r2SCAN gives Ba<sub>3</sub>AgAu (space group P-1) a N(E<sub>F</sub>) with SOC of 0.87 per eV per atom.